In-Ga-Zn oxide (amorphous, 3:1:1 metal atomic ratio), O atom (of those within 4 Å) whose 1s level changes most at an O vacancy (charge 0) by r²SCAN with half a core hole (remark: such values missed their lab check; a learned potential made the glass; some sites may ionize in a larger cell; some sites aren't minima in HSE06; some sites include a lasting rearrangement of the glass) → site-averaged O K-edge onset shift ΔE_onset (31 sites, relative to the same atom in the defect-free cell) -0.45 eV, shift of the O K-edge absorption threshold with respect to the same atom in the absence of the defect, minimum across 31 sites -1.19 eV, ΔE_onset (O K-edge XAS, same atom with defect minus without, max over 31 sites) 0.12 eV, site-to-site variation in the shift of the oxygen K-edge onset (1σ, 31 sites) 0.31 eV, avg. O K-edge XAS ΔE_onset (3 sites bonded to 2 In + 1 Ga, ref. same atom without defect) -0.61 eV, per-atom defect-induced shift of the O K-edge onset, averaged over the 3 O sites coordinated by 2 In, 1 Ga and 1 Zn -0.49 eV
amorphous InGaZnO4 of low density (5.24 g/cm³), O atom (neighbours Ga at 1.87 Å (which has 4 O), Zn at 1.89 Å (3 O), Zn at 2.06 Å (4 O), Zn at 2.12 Å (4 O); 3.26 Å from the defect) at an O vacancy (charge +2; the missing O was bonded to 2 Ga and 2 Zn; nearest metals Zn at 1.8 Å, Zn at 2.5 Å, Ga at 2.5 Å, Ga at 2.6 Å and Zn at 3.5 Å) by r²SCAN with half a core hole (remark: such values missed their lab check; a learned potential made the glass; includes a lasting rearrangement of the glass) → O K-edge absorption onset shift relative to the same atom without the defect -0.08 eV, change in oxygen K-edge X-ray absorption centroid energy from that of the same atom without the defect 0.38 eV